First-principles data

Task: estimate the PBE result for Sc4AlN5 (R-3m) (-1% uniaxial strain along [11-20]).
Answer: energy relative to the unstrained cell 1.301 meV/atom and uniaxial stress, positive in tension -3.684 GPa

Task: estimate the EAM (force field) result for FeCoPdNi (Pmmm) (uniaxial strain ε = +1.5% along [010]).
Answer: energy relative to the unstrained cell 0.635 meV/atom and uniaxial stress, positive in tension 1.143 GPa

Task: estimate the SevenNet-0 (machine-learned potential) result for a two-dimensional (2D) nanosheet of WVS₄ (biaxially strained in plane by +1.6%).
Answer: energy relative to the unstrained cell 6.718 meV/atom and mean in-plane stress, positive in tension 2.235 N/m

Q: What does PET-OMat-S (machine-learned potential) give for Ga4AlP5 (Imm2) (-3.6% biaxial strain in the (001) plane)?
A: The energy relative to the unstrained cell is 23.31 meV/atom and the mean in-plane stress, positive in tension is -5.207 GPa.